| crystal | space group | system | functional | mean atomic volume [A^3/atom] |
|---|---|---|---|---|
| LaPdInGa<sub>2</sub> | Imm2 | +1.5% (100) biaxial strain | r2SCAN | 22.0 |
| Fe<sub>4</sub>Ga<sub>3</sub>Ge | P4/mmm | - | PET-OMat-S (machine-learned potential) | 12.1 |